{"formula": "BaCu2InS4", "sg": "I-42m, no. 121", "case": "point defect Al_In, sublattice concentration 1/4", "xc": "BEEF-vdW", "D(E) averaged from about 0.4 eV below to about 0.4 eV above EF [states/eV per atom]": 0.372}
{"formula": "HfAuAg", "sg": "I4mm", "case": "neutral Ag vacancy, 27-atom cell, from the pure elements", "xc": "rev-vdW-DF2", "remark": "doubtful: it includes the strain energy of another functional's geometry", "E_f [eV]": 1.09}
{"formula": "Ba4MgIn", "sg": "P4/mmm, no. 123", "xc": "r2SCAN+SOC", "remark": "doubtful", "D(E) averaged from about 0.2 eV below to about 0.2 eV above EF [states/eV per atom]": 0.768}
{"formula": "Na2SrSnCl6", "sg": "R3, no. 146", "case": "point defect Zn_Na (site 1 of 2), sublattice concentration 1/8", "xc": "r2SCAN+rVV10", "substitution energy [eV]": 3.94}
{"formula": "CaGa2Al", "sg": "Pnma, no. 62", "case": "(001) face, thickness t = 5.6 Å", "xc": "HSE06", "remark": "doubtful: it includes the strain energy of another functional's geometry", "γ_surf [J m⁻²]": 0.90}
{"formula": "Al2PSb", "sg": "I-42d, no. 122", "case": "(110) face, thickness t = 4.1 Å", "xc": "BEEF-vdW", "electron affinity χ [eV]": 3.82}
{"formula": "U2Ir2Sn", "sg": "P4/mbm, no. 127", "xc": "rVV10", "remark": "doubtful", "volume [A^3/atom]": 21.7}
{"formula": "MnPd2O6", "sg": "P-31m, no. 162", "case": "two-dimensional crystal, 1-layer-thick film", "xc": "LDA", "remark": "doubtful: it includes the strain energy of another functional's geometry", "formation energy [eV per atom]": -1.04}